At the r2SCAN level, lithium bismuthide (Li3Bi) [No. 176] shows a magnetization M of 0.0 μ_B/atom.

At the r2SCANh level, Sr3VHO4 [No. 47] shows a magnetization M of 0.0 μ_B/atom.

At the PBE level, LuPtIn [No. 189] shows a magnetization M of 0.0 μ_B/atom.

At the r2SCAN+rVV10 level, Cu2ZnGeTe4 [I-4] shows a magnetization M of 0.0 μ_B/atom.

At the r2SCAN level, Co4BP3 [No. 6] shows a magnetization M of 0.0 μ_B/atom.

At the PBE level, sodium nitrite (NaNO2) [No. 44] shows a magnetization M of 0.0 μ_B/atom.

According to r2SCAN, LiNiP [No. 129] has a magnetization M of 0.0 μ_B/atom.

At the r2SCAN+rVV10 level, Rb5I3BrCl [No. 44] shows a magnetization M of 0.0 μ_B/atom.